Computed values

| crystal | space group | case | theory | remark | result |
|---|---|---|---|---|---|
| SiC2N4 | Pn-3m, cubic | (001) in-plane biaxial strain of +3% | r²SCAN | - | elastic strain energy -0.957 meV per atom; average of the two in-plane principal stresses (tension taken as positive) -0.353 GPa |
| ZnPo | P63mc | +1% biaxial strain in the (0001) plane | r²SCAN | - | elastic strain energy 1.730 meV per atom; average of the two in-plane principal stresses (tension taken as positive) 0.862 GPa |
| CdHg2ZnTe4 | I-4, tetragonal | (001) in-plane biaxial strain of +0.8% | SevenNet-l3i5 (machine-learned potential) | - | elastic strain energy 0.480 meV per atom; average of the two in-plane principal stresses (tension taken as positive) 0.276 GPa |
| α-Ta2C | P-3m1 | +1.5% biaxial strain in the (11-20) plane | PET-OMat-S (machine-learned potential) | - | elastic strain energy 9.416 meV per atom; average of the two in-plane principal stresses (tension taken as positive) 7.000 GPa |
| BaCa2Sn | Cmcm, orthorhombic | (001) in-plane biaxial strain of +0.8% | HISS | - | elastic strain energy 0.728 meV per atom; average of the two in-plane principal stresses (tension taken as positive) 0.345 GPa |
| Co4Pt3Mn2 | C2/m, monoclinic | (001) in-plane biaxial strain of -2.4% | PET-OMat-S (machine-learned potential) | - | elastic strain energy 7.094 meV per atom; average of the two in-plane principal stresses (tension taken as positive) -3.994 GPa |
| Pb3CdSe2Te2 | R-3m, rhombohedral | +1.5% equibiaxial strain in (11-20), other strain components zero | PET-MAD-S 1.6 (machine-learned potential) | - | elastic strain energy 4.250 meV per atom; average of the two in-plane principal stresses (tension taken as positive) 1.409 GPa |
| PdSn3 | Pmmn | +1% biaxial strain in the (001) plane | MACE-MPA-0 (machine-learned potential) | - | elastic strain energy 0.909 meV per atom; average of the two in-plane principal stresses (tension taken as positive) 0.602 GPa |
| BaSr2RuSb2O6 | P3m1, trigonal | +3% equibiaxial strain in (0001), other strain components zero | PET-MAD-S 1.6 (machine-learned potential) | - | elastic strain energy 15.87 meV per atom; average of the two in-plane principal stresses (tension taken as positive) 4.935 GPa |
| Cs2U2O7 | C2/m | +1.5% biaxial strain in the (001) plane | r2SCAN+D3(BJ) | - | elastic strain energy 5.276 meV per atom; average of the two in-plane principal stresses (tension taken as positive) 2.787 GPa |
| Cd3ZnSSe3 | P3m1, trigonal | +1.5% axial strain along [1-100] at fixed cross-section | GGA-PBEsol | - | elastic strain energy 1.021 meV per atom; uniaxial normal stress (compression negative) 1.084 GPa |
| Al6N2P3As | P3m1, trigonal | (0001) in-plane biaxial strain of +1% | r²SCAN | - | elastic strain energy 2.040 meV per atom; average of the two in-plane principal stresses (tension taken as positive) 1.946 GPa |
| IrIn2 | Fddd | +3% biaxial strain in the (001) plane | PET-MAD-S 1.6 (machine-learned potential) | - | elastic strain energy 22.16 meV per atom; average of the two in-plane principal stresses (tension taken as positive) 5.584 GPa |
| La2Au2CuPt3 | Cm, monoclinic | (001) in-plane biaxial strain of +2.4% | GGA-PBEsol | - | elastic strain energy 9.179 meV per atom; average of the two in-plane principal stresses (tension taken as positive) 3.110 GPa |
| CsScMnI6 | P312, trigonal | (0001) in-plane biaxial strain of -1.5% | CHGNet 0.3.0 (machine-learned potential) | - | elastic strain energy 0.891 meV per atom; average of the two in-plane principal stresses (tension taken as positive) -0.197 GPa |
| UNi4Al | F-43m, cubic | (001) in-plane biaxial strain of +2% | r²SCAN | - | elastic strain energy 6.826 meV per atom; average of the two in-plane principal stresses (tension taken as positive) 3.990 GPa |
| Ga2SeS | R3m | +2% biaxial strain in the (0001) plane, other dimensions held | PET-OMat-S+D3(BJ) (machine-learned potential) | - | elastic strain energy 7.042 meV per atom; average of the two in-plane principal stresses (tension taken as positive) 2.339 GPa |
| Y5Cu4Ga | P4/mmm | -2.4% uniaxial strain along [001] | PET-MAD-S 1.6 (machine-learned potential) | - | elastic strain energy 3.042 meV per atom; uniaxial normal stress (compression negative) -1.946 GPa |
| SrBiFeNbO6 | R3, rhombohedral | (0001) in-plane biaxial strain of -0.75% | SevenNet-l3i5 (machine-learned potential) | - | elastic strain energy 1.005 meV per atom; average of the two in-plane principal stresses (tension taken as positive) -1.560 GPa |
| GaAlBi2 | Pmm2, orthorhombic | (001) in-plane biaxial strain of +1.5% | r²SCAN | doubtful | elastic strain energy 2.938 meV per atom |
| GaAl5As6 | Pmm2, orthorhombic | +2.4% equibiaxial strain in (001), other strain components zero | GGA-PBEsol | - | elastic strain energy 12.49 meV per atom; average of the two in-plane principal stresses (tension taken as positive) 3.511 GPa |
| strontium aluminum niobate | Fm-3m, cubic | (111) in-plane biaxial strain of +1.5% | PET-OMat-S (machine-learned potential) | - | elastic strain energy 5.836 meV per atom; average of the two in-plane principal stresses (tension taken as positive) 5.006 GPa |
| Sc3AlO | Pm-3m, cubic | (111) in-plane biaxial strain of +1.5% | MACE-MPA-0 (machine-learned potential) | - | elastic strain energy 4.875 meV per atom; average of the two in-plane principal stresses (tension taken as positive) 2.989 GPa |
| rutile VO2 | P42/mnm | +3% shear strain between [001] and [100] | SevenNet-l3i5 (machine-learned potential) | - | elastic strain energy 2.361 meV per atom; shear stress 2.440 GPa |
| BiAs2Te3 | P-3m1, trigonal | [1-100]–[0001] shear strain: +1.2% | PBEsol+D3(BJ) | - | elastic strain energy 0.781 meV per atom; shear stress 0.770 GPa |
| Cr3Fe | Cmcm, orthorhombic | (001) in-plane biaxial strain of -1.6% | MEAM (force field) | - | elastic strain energy 7.428 meV per atom; average of the two in-plane principal stresses (tension taken as positive) -6.512 GPa |
| Mg6Te5Se | C2/m | -3.6% uniaxial strain along [010] | GGA-PBEsol | - | elastic strain energy 9.034 meV per atom; uniaxial normal stress (compression negative) -3.304 GPa |
| CoNi5 | P4/mmm | +0.5% biaxial strain in the (001) plane | MEAM (force field) | - | elastic strain energy 0.419 meV per atom; average of the two in-plane principal stresses (tension taken as positive) 1.226 GPa |
| Sc8AsPBi6 | Immm, orthorhombic | (100) in-plane biaxial strain of +0.5% | SevenNet-l3i5 (machine-learned potential) | - | elastic strain energy 0.356 meV per atom; average of the two in-plane principal stresses (tension taken as positive) 0.445 GPa |
| FeSbTe | P21/c | +2.25% uniaxial strain along [100] | PET-OMAD-S (machine-learned potential) | - | elastic strain energy 5.377 meV per atom; uniaxial normal stress (compression negative) 3.850 GPa |
| Cs2NaNbOF5 | I4mm, tetragonal | uniaxially strained by -0.5% along [110] | SevenNet-0 (machine-learned potential) | - | elastic strain energy 0.051 meV per atom; uniaxial normal stress (compression negative) -0.178 GPa |
| Hf2V3Rh | R-3m, rhombohedral | (0001) in-plane biaxial strain of +0.5% | PET-OMAD-S (machine-learned potential) | - | elastic strain energy 0.533 meV per atom; average of the two in-plane principal stresses (tension taken as positive) 1.060 GPa |